Q: What does LDA give for a two-dimensional (2D) nanosheet of BiTeCl?
A: The mean in-plane stiffness (2D Young's modulus) is 29.46 N/m.

Task: estimate the HSE06@PBE result for ZnN2O6 [Pa-3, No. 205] (-2.4% uniaxial strain along [110]).
Answer: calculated min. direct gap 5.534 eV